## interstitial H near the interface of SiO2 on Si(001), 2.7 Å into the amorphous SiO2 from interface 1, bonded to 1 O at charge +1, bonded to 1 Si at charge -1
HSE06 results
remark: one site in one model; a metastable level; this method missed its lab check; includes rebonding
mass-weighted displacement ΔQ between the charge states (0/-1): 5.1 amu^½ Å